DFT results

DFT (PBEsol) gives Al2GaP2As (P3m1, no. 156) a formation enthalpy of -0.47 eV/atom.
PET-MAD-S 1.6 (machine-learned potential) predicts that HfTiN (Cmmm, no. 65) has a formation enthalpy of -1.41 eV/atom.
WC gives wolframite-type scandium tantalate (remark: doubtful: it includes the strain energy of another functional's geometry) a formation enthalpy of -3.38 eV/atom.
optB88-vdW gives Ag2ZnSiSe4 (I-4) (remark: doubtful: it includes the strain energy of another functional's geometry) a formation enthalpy of -0.37 eV/atom.
DFT (PBEsol) predicts that HfZrTi2O8 (I-4, no. 82) (remark: doubtful: it includes the strain energy of another functional's geometry) has a formation enthalpy of -3.36 eV/atom.
DFT-LDA predicts that CrNb2CN2 (Imm2, no. 44) (remark: doubtful: it includes the strain energy of another functional's geometry) has a formation enthalpy of -1.04 eV/atom.
DFT-LDA predicts that Ga4Al4P3N5 (I-42m, no. 121) has a formation enthalpy of -0.78 eV/atom.
DFT (PBEsol) predicts that Li3VS4 (P-43m, no. 215) has a formation enthalpy of -1.08 eV/atom.
PBEsol+D3(BJ) predicts that Ga3PAs2 (Pmn21, no. 31) (remark: doubtful: it includes the strain energy of another functional's geometry) has a formation enthalpy of -0.30 eV/atom.
rSCAN gives InGa2As3 (Cm) (remark: doubtful: it includes the strain energy of another functional's geometry) a formation enthalpy of -0.42 eV/atom.
PBE+D3 predicts that Ga10AlInP10As2 (P1, no. 1) (remark: doubtful: it includes the strain energy of another functional's geometry) has a formation enthalpy of -0.31 eV/atom.
DFT (PBE) gives Sn3PtS8 (R-3m) (remark: doubtful: it includes the strain energy of another functional's geometry) a formation enthalpy of -0.39 eV/atom.
DFT (PBE) gives ZrPtSi2 (Pmn21, no. 31) a formation enthalpy of -0.71 eV/atom.
r2SCAN meta-GGA gives CoNiIrSi6 (Imm2, no. 44) a formation enthalpy of -0.46 eV/atom.
SevenNet-l3i5 (machine-learned potential) predicts that Tl2FeGeTe4 (I-42m, no. 121) has a formation enthalpy of -0.17 eV/atom.
LAK predicts that zincblende gallium(III) phosphide (F-43m, no. 216) (remark: doubtful: it includes the strain energy of another functional's geometry) has a formation enthalpy of -0.58 eV/atom. In experiments on GaP (F-43m), the formation enthalpy is -24.8 kcal/mol (sphalerite, 298 K, from cell with red phosphorus, emf).